Simulation summary

amorphous InGaZnO4 (cooled at 270 K/ps), O atom (of a hydroxyl; neighbours Zn at 1.97 Å (which has 5 O), In at 2.13 Å (6 O); H at 0.984 Å; 0.98 Å from the defect) at interstitial H (charge +1; as a hydroxyl; nearest metals Zn at 2.3 Å, In at 2.6 Å, Ga at 2.6 Å, Zn at 2.7 Å and In at 3.0 Å), 1 eV broadening, energy scale calibrated to ZnO's measured peak | r²SCAN with a full core hole (remark: such values missed their lab check; a learned potential made the glass) | E_onset (O K-edge, σ = 0.25 Mb) 532.70 eV | absorption-weighted mean photon energy ⟨E⟩ at the O K edge from 528 to 548 eV 539.48 eV | X-ray absorption peak energy E_p (O K edge, 1st of 4 peaks) 535.0 eV | O K-edge absorption peak energy (2nd of 4 peaks) 537.2 eV | energy position of peak 3 of 4 in the O K-edge absorption spectrum 539.0 eV | O K-edge NEXAFS peak position (4th of 4) 545.6 eV
amorphous oxide of In and Ga in the atomic ratio 1:1, O atom (neighbours Ga at 1.90 Å (which has 5 O), Ga at 2.01 Å (5 O), Ga at 2.07 Å (5 O), In at 2.26 Å (6 O)), defect-free, quenched sample 1, 1 eV broadening, energy scale calibrated to ZnO's measured peak | LAK with a full core hole on r²SCAN geometries (remark: such values missed their lab check; a learned potential made the glass) | E_onset (O K-edge, σ = 0.25 Mb) 532.46 eV | absorption-weighted mean photon energy ⟨E⟩ at the O K edge from 528 to 548 eV 538.88 eV | X-ray absorption peak energy E_p (O K edge, 1st of 5 peaks) 534.5 eV | O K-edge absorption peak energy (2nd of 5 peaks) 536.5 eV | energy position of peak 3 of 5 in the O K-edge absorption spectrum 538.9 eV | O K-edge NEXAFS peak position (4th of 5) 540.8 eV
amorphous InGaZnO_x (In/Ga/Zn molar ratio 3/1/1), O atom (neighbours Ga at 1.89 Å (which has 4 O), Zn at 1.97 Å (3 O), Zn at 2.09 Å (5 O), In at 2.16 Å (5 O); 2.58 Å from the defect) at an O vacancy (charge +2; the missing O was bonded to 2 In and 2 Zn; nearest metals In at 2.2 Å, In at 2.3 Å, Zn at 2.4 Å, Zn at 2.8 Å and Zn at 3.0 Å), 1 eV broadening, energy scale calibrated to ZnO's measured peak | LAK with a full core hole on r²SCAN geometries (remark: such values missed their lab check; a learned potential made the glass) | E_onset (O K-edge, σ = 0.25 Mb) 532.48 eV | absorption-weighted mean photon energy ⟨E⟩ at the O K edge from 528 to 548 eV 538.49 eV | X-ray absorption peak energy E_p (O K edge, 1st of 2 peaks) 534.9 eV | O K-edge absorption peak energy (2nd of 2 peaks) 538.4 eV